{"compound": "AgCu7", "space_group": "Fm-3m", "method": "WC", "bulk elastic modulus [GPa]": 158}
{"compound": "Li2MoSe4", "space_group": "Fd-3m", "method": "vdW-DF-C09", "elastic constant C44 [GPa]": 13.20, "Poisson's ratio (Hill)": 0.283, "polycrystalline longitudinal sound velocity [km/s]": 3.399, "polycrystalline transverse sound velocity [km/s]": 1.871, "Debye temperature (elastic) [K]": 218.4}
{"compound": "Sr3As2", "space_group": "Immm", "method": "optB88-vdW", "volume per atom [Å³/atom]": 39.7}
{"compound": "CsYMnCl6", "space_group": "P-31c", "method": "BLYP", "remark": "doubtful: it includes the strain energy of another functional's geometry", "formation enthalpy [eV/atom]": -2.12}
{"compound": "Ti2SiGeO8", "space_group": "I-4m2", "method": "DFT (PBEsol)", "lowest optical phonon frequency at Γ (imaginary shown as negative) [cm^-1]": 120.4, "mean high-frequency relative permittivity": 5.956, "mean long-wavelength refractive index": 2.440, "double refraction (n_e − n_o)": 0.016}
{"compound": "Y3P2Bi", "space_group": "P-3m1", "system": "at 2 GPa", "method": "WC", "DOS within ~0.4 eV of E_F [states/eV per atom]": 0.256}
{"compound": "Ga2STe2", "space_group": "R-3m", "method": "r2SCAN meta-GGA", "remark": "doubtful: it includes the strain energy of another functional's geometry", "formation enthalpy [eV/atom]": -0.25}
{"compound": "EuCa6", "space_group": "R-3", "system": "-1.2% biaxial strain in the (0001) plane", "method": "DFT (PBEsol)", "out-of-plane strain ε_⊥ for the (0001) orientation [%]": 0.268}
{"compound": "AgBr4", "space_group": "C2/m", "method": "rev-vdW-DF2", "formation enthalpy [eV/atom]": -0.34}
{"compound": "HfZr3Ti4Ge4", "space_group": "Amm2", "method": "BEEF-vdW", "DOS within ~0.4 eV of E_F [states/eV per atom]": 0.957}
{"compound": "SF6", "space_group": "Im-3m", "system": "at 6 GPa", "method": "evGW0@r²SCAN", "calculated smallest direct gap [eV]": 13.53}
{"compound": "Ni2BrCl3", "space_group": "P1", "system": "P1 order with 50% unlike pairs", "method": "r²SCAN+rVV10", "unit cell dimension a [Å]": 3.900, "lattice parameter b [Å]": 5.416, "cell length c [Å]": 6.020, "crystallographic density D_x [g/cc]": 4.011, "mean NN distance [Å]": 2.209}
{"compound": "SrCrO2", "space_group": "P4/mmm", "system": "on the lattice of SrCuO2", "method": "r2SCAN meta-GGA", "magnetic moment per atom [μB per atom]": 0.98}
{"compound": "AuSnBi", "space_group": "Cm", "method": "PET-OMat-S (machine-learned potential)", "remark": "doubtful", "volume per atom [Å³/atom]": 27.9}
{"compound": "PdSnTeSe3", "space_group": "P21", "method": "r2SCAN meta-GGA", "volume per atom [Å³/atom]": 26.7}
{"compound": "LaFe2Sn", "space_group": "P63/mmc", "method": "MGGAC", "magnetic moment per atom [μB per atom]": 1.09}
{"compound": "BaBiN3", "space_group": "Pm-3m", "method": "TM", "DOS within ~0.2 eV of E_F [states/eV per atom]": 1.142}
{"compound": "CdAc2O4", "space_group": "I4/mmm", "method": "SevenNet-0 (machine-learned potential)", "lowest optical phonon frequency at Γ (imaginary shown as negative) [cm^-1]": -88.02}
{"compound": "MgZnCo4S8", "space_group": "F-43m", "system": "-3% biaxial strain in the (111) plane", "method": "DFT (PBEsol)", "calculated VBM–CBM gap [eV]": 0.40}
{"compound": "LuBiC3N6", "space_group": "R3", "system": "-1% biaxial strain in the (0001) plane", "method": "r2SCAN meta-GGA", "calculated smallest direct gap [eV]": 3.248}
{"compound": "C3H6N8", "space_group": "P-1", "system": "at 3 GPa", "method": "r²SCAN+D3(BJ)", "unit cell dimension a [Å]": 5.942, "lattice parameter b [Å]": 6.787, "cell length c [Å]": 7.737, "crystallographic density D_x [g/cc]": 1.997, "mean NN distance [Å]": 1.165, "minimum first-shell distance around C [Å]": 1.304}
{"compound": "CuGaTe2", "space_group": "Pm", "method": "rev-vdW-DF2", "formation enthalpy [eV/atom]": -0.13, "experiment": "CuGaTe2 (I-42d): formation enthalpy = -0.4358 eV/atom"}
{"compound": "CoPtNiSi3", "space_group": "Pmm2", "system": "-1% biaxial strain in the (100) plane", "method": "PET-OMat-S (machine-learned potential)", "remark": "doubtful: it relaxed to a cell whose proportions differ from the given one's by over 8%", "strain energy E_s [meV/atom]": 0.210, "average in-plane stress (tensile positive) [GPa]": -0.205}
{"compound": "YMnC2", "space_group": "Cmcm", "system": "spins up-up-down-down", "method": "DFT (PBEsol)", "DOS within ~0.4 eV of E_F [states/eV per atom]": 0.547, "maximum spin magnetic moment on a single atom [Bohr magnetons]": 1.165, "ΔE vs. the calculation with initially parallel spins [meV per Mn atom]": 51.93}